DFT (r2SCAN) predicts that RbLaO2 in R-3m has a vibrational free energy (50 K) of 37 meV/atom, a vibrational free energy (100 K) of 33 meV/atom, a vibrational free energy (200 K) of 15 meV/atom, a vibrational free energy (298 K) of -13 meV/atom, a vibrational free energy (600 K) of -141 meV/atom and a vibrational free energy (1000 K) of -370 meV/atom.

hybrid DFT (HSE06) predicts that Ba2ScAlTe5 in Cmc2_1 has an electronic permittivity of 6.91, a refractive index of 2.63, a birefringence of 0.119, a reflectance below the gap of 0.201 and an electronic polarisability of 48.9 Å³ per formula unit.

HSE06 + SOC gives p-type carriers in K2ZnBr4 (dipotassium tetrabromozincate) in P2_1/m a Seebeck coefficient at 900 K (doping 1e+18 per cm³) of 729 μV/K, a Seebeck coefficient at 900 K (doping 1e+19 per cm³) of 531 μV/K, a Seebeck coefficient at 900 K (doping 1e+20 per cm³) of 334 μV/K and a Seebeck coefficient at 900 K (doping 1e+21 per cm³) of 143 μV/K.

r2SCAN + SOC gives p-type carriers in Ca11Al14O32 in C2 (remark: The holes are so heavy that they may hop rather than move in bands, which the calculation assumes) a Seebeck coefficient at 600 K (doping 1e+18 per cm³) of 745 μV/K, a Seebeck coefficient at 600 K (doping 1e+19 per cm³) of 547 μV/K, a Seebeck coefficient at 600 K (doping 1e+20 per cm³) of 348 μV/K and a Seebeck coefficient at 600 K (doping 1e+21 per cm³) of 141 μV/K.

DFT (r2SCAN) predicts that Li6WN4 (lithium nitridotungstate) in P4_2/nmc has a static dielectric constant of 9.2.

HSE06 + SOC gives p-type carriers in BaCa2As2 in P-3m1 a highest power factor over relaxation time (300 K) of 12 ×10¹⁰ W/(m K² s), a highest power factor over relaxation time (600 K) of 24 ×10¹⁰ W/(m K² s) and a highest power factor over relaxation time (900 K) of 28 ×10¹⁰ W/(m K² s).

r2SCAN+rVV10 gives Bi8Te3 in R-3m (remark: may be too low, without LO-TO splitting) a highest phonon frequency of 135 cm-1.

DFT (r2SCAN) gives Nb2CAs MAX phase in P6_3/mmc a highest mode slope of 4.2 cm-1/GPa, a highest mode Gruneisen parameter of 1.51, a least Gruneisen parameter of modes from 50 cm-1 of 0.99 and a bulk modulus of 215 GPa. In the lab, it shows a bulk modulus of 224 GPa (MAX phase).

hybrid DFT (HSE06) predicts that holes in HoNiSb in F-43m has a Seebeck coefficient at 300 K (doping 1e+18 per cm³) of 443 μV/K, a Seebeck coefficient at 300 K (doping 1e+19 per cm³) of 250 μV/K, a Seebeck coefficient at 300 K (doping 1e+20 per cm³) of 90 μV/K and a Seebeck coefficient at 300 K (doping 1e+21 per cm³) of 23 μV/K.

DFT (r2SCAN) predicts that NiAs-type CuSn has a resistivity at 300 K (a) of 5.4 μΩ cm and a resistivity at 300 K (c) of 7.2 μΩ cm.

DFT (r2SCAN) predicts that Ca6Co(CN2)2N3 in P2_12_12 has a rms displacement along one axis at 0 K (Ca) of 0.049 Å, a rms displacement along one axis at 0 K (Co) of 0.043 Å, a rms displacement along one axis at 0 K (C) of 0.058 Å and a rms displacement along one axis at 0 K (N) of 0.064 Å.

r2SCAN and r2SCAN+rVV10 predicts that Cs3SbS3 in P2_13 has an electronic permittivity of 3.58, an ionic permittivity of 4.88, a refractive index of 1.89, a birefringence of 0.000, a reflectance below the gap of 0.095 and an electronic polarisability of 29.4 Å³ per formula unit.